Simulation summary

Task: estimate the DFT (PBEsol) result for a Ni atom occupying a Li lattice site (Ni_Li) in LiBiHf2O6 in R3 (on 1 of 4 sublattice sites).
Answer: net spin moment of the cell 1 μB and largest spin moment on one atom 1.010 μB

Task: estimate the DFT (PBE) result for a Sb atom occupying a Se lattice site (Sb_Se) in Bi2O2Se (bismuth oxyselenide) in I4/mmm (on 1 of 5 sublattice sites) (remark: doubtful).
Answer: net spin moment of the cell 0.996 μB and largest spin moment on one atom 0.182 μB

Q: What does DFT (PBE) give for a Cu atom occupying a Zn lattice site (Cu_Zn) (site 1 of 2) in MgZnO2 in P3m1 (on 1 of 8 sublattice sites)?
A: The net spin moment of the cell is 1.001 μB and the largest spin moment on one atom is 0.573 μB.

Task: estimate the mBJ result for a N atom occupying an O lattice site (N_O) in HfZrO4 (HZO) in I41/a (doped with 12.5% nitrogen).
Answer: net spin moment of the cell 1 μB and largest spin moment on one atom 0.589 μB

Q: What does r2SCAN meta-GGA give for As substituting for Ge in GeSi3 in P3m1 (under -1.5% of biaxial strain in the (0001) plane, 1 in 9) (remark: doubtful)?
A: The net spin moment of the cell is 0.370 μB and the largest spin moment on one atom is 0.009 μB.

Q: What does revPBE give for a neutral Bi antisite on the Te site (Bi_Te) (next to 3 Bi and 3 Sb) in a sheet of BiSbTe3 (simulation box of 20 atoms) (remark: doubtful: the moment doesn't fit the electron count, so bands are partly filled on this k-mesh)?
A: The net spin moment of the cell is 0.768 μB and the largest spin moment on one atom is 0.085 μB.

Task: estimate the revPBE+D3(BJ) result for a Sr atom occupying a K lattice site (Sr_K) in K2CaC2O6 in R-3m (on 1 of 8 sublattice sites).
Answer: net spin moment of the cell 0.998 μB and largest spin moment on one atom 0.050 μB

Task: estimate the DFT (PBEsol) result for Bi substituting for Ge in LiGeTaO5 in C2/c (1 in 4).
Answer: net spin moment of the cell 1 μB and largest spin moment on one atom 0.188 μB

Task: estimate the DFT (PBE) result for a neutral O vacancy defect (v_O) in ReO3-type tungsten(VI) oxide (simulation box of 32 atoms) (remark: doubtful: the moment doesn't fit the electron count, so bands are partly filled on this k-mesh).
Answer: net spin moment of the cell 0.666 μB and largest spin moment on one atom 0.133 μB

Q: What does DFT (PBEsol) give for a neutral Ta vacancy in Li2TaNbO6 in R3 (40-atom cell)?
A: The net spin moment of the cell is 5 μB and the largest spin moment on one atom is 0.599 μB.

Task: estimate the PBE+D3 result for Sn substituting for P in hexagonal Na3P in P63/mmc (1 in 6).
Answer: net spin moment of the cell 1 μB and largest spin moment on one atom 0.379 μB

Task: estimate the revPBE result for a Sn atom occupying a Sb lattice site (Sn_Sb) in CsHgSb in P63/mmc (doped with 12.5% tin).
Answer: net spin moment of the cell 0.971 μB and largest spin moment on one atom 0.757 μB

Q: What does DFT (PBEsol) give for a neutral Ba vacancy defect (v_Ba) in cubic barium zirconate (simulation box of 40 atoms) (remark: doubtful: the moment doesn't fit the electron count, so bands are partly filled on this k-mesh)?
A: The net spin moment of the cell is 0.936 μB and the largest spin moment on one atom is 0.048 μB.

Task: estimate the PBEsol+D3(BJ) result for Ge substituting for Al in alpha-LiAlO2 in R-3m (under +1% of biaxial strain in the (0001) plane ({111} on the underlying cubic axes), 1 in 13).
Answer: net spin moment of the cell 1 μB and largest spin moment on one atom 0.272 μB

Q: What does revTPSS give for Ta substituting for Sn in SnSiO4 in P21 (1 in 4)?
A: The net spin moment of the cell is 1 μB and the largest spin moment on one atom is 0.359 μB.

Q: What does DFT (PBE) give for a Si atom occupying an In lattice site (Si_In) (site 2 of 2) in InGaB2P2Sb2 in P3m1 (doped with 25% silicon) (remark: doubtful)?
A: The net spin moment of the cell is 0.033 μB and the largest spin moment on one atom is 0.004 μB.

Q: What does DFT-LDA give for a neutral N vacancy (site 7 of 8) in GeSi2N4 in Pm (28-atom cell) (remark: doubtful)?
A: The net spin moment of the cell is 0.223 μB and the largest spin moment on one atom is 0.035 μB.

Task: estimate the DFT-LDA result for a neutral Te vacancy defect (v_Te) in Li2GeTeO6 in R3 (simulation box of 40 atoms).
Answer: net spin moment of the cell 6 μB and largest spin moment on one atom 0.450 μB

Task: estimate the DFT (PBEsol) result for Te substituting for Cl in rock-salt KCl in Fm-3m (1 in 16).
Answer: net spin moment of the cell 1 μB

Q: What does DFT (PBEsol) give for a neutral N vacancy (site 1 of 6) in InGa3Al2N6 in P3m1 (36-atom cell) (remark: doubtful)?
A: The net spin moment of the cell is 0.006 μB and the largest spin moment on one atom is 0.001 μB.

Task: estimate the r2SCAN meta-GGA result for a N atom occupying an O lattice site (N_O) (site 3 of 4) in WMoO6 in Cmm2 (doped with 4.17% nitrogen).
Answer: net spin moment of the cell 1 μB and largest spin moment on one atom 0.517 μB

Task: estimate the DFT (PBE) result for a neutral Si vacancy (site 2 of 2) in GeSi5N8 in I-4 (28-atom cell).
Answer: net spin moment of the cell 4 μB

Task: estimate the DFT (PBEsol) result for a neutral Fe vacancy defect (v_Fe) in cubic Laves phase ZrFe2 (simulation box of 24 atoms) (remark: doubtful).
Answer: net spin moment of the cell 19.21 μB

Q: What does r2SCAN meta-GGA give for Ge substituting for B (site 1 of 2) in LaB2O4Cl in P-1 (1 in 8)?
A: The net spin moment of the cell is 1 μB and the largest spin moment on one atom is 0.348 μB.

Q: What does RPBE give for a neutral W-on-Bi antisite (site 2 of 2) in Bi2ZrWO8 in C2 (24-atom cell) (remark: doubtful)?
A: The net spin moment of the cell is 3 μB and the largest spin moment on one atom is 1.171 μB.

Task: estimate the r2SCAN meta-GGA result for a Zn atom occupying a Cr lattice site (Zn_Cr) in CrF3 (chromium(III) fluoride) in R-3c (doped with 12.5% zinc).
Answer: net spin moment of the cell 20 μB and largest spin moment on one atom 2.846 μB

Q: What does BLYP give for a Nb atom occupying a W lattice site (Nb_W) in WSBr in F-43m (on 1 of 8 sublattice sites) (remark: doubtful)?
A: The net spin moment of the cell is 1 μB and the largest spin moment on one atom is 0.224 μB.

Q: What does DFT (PBE) give for Cl substituting for Se (site 2 of 3) in Ga4TeSe3 in P3m1 (1 in 12) (remark: doubtful)?
A: The net spin moment of the cell is 0.000 μB and the largest spin moment on one atom is 0.000 μB.

Q: What does PBE+D3(BJ) give for a C atom occupying a N lattice site (C_N) (site 2 of 6) in AlInN2 in P3m1 (on 1 of 24 sublattice sites) (remark: doubtful)?
A: The net spin moment of the cell is 0.376 μB and the largest spin moment on one atom is 0.095 μB.

Q: What does DFT (PBEsol) give for a neutral Ge vacancy in Ge3Si3N8 in P-6 (28-atom cell)?
A: The net spin moment of the cell is 3.935 μB and the largest spin moment on one atom is 0.603 μB.

Task: estimate the DFT (PBEsol) result for a Zr atom occupying an Y lattice site (Zr_Y) in YLuF6 in P2/m (on 1 of 4 sublattice sites).
Answer: net spin moment of the cell 0.997 μB and largest spin moment on one atom 0.735 μB

Q: What does r2SCAN meta-GGA give for a neutral Al vacancy defect (v_Al) in GaAlAsSb in R3m (biaxial ε∥ = +0.8%, (0001) plane in the ordered lattice's basis, cell size 28 atoms) (remark: doubtful: the moment doesn't fit the electron count, so bands are partly filled on this k-mesh)?
A: The net spin moment of the cell is 0.756 μB and the largest spin moment on one atom is 0.160 μB.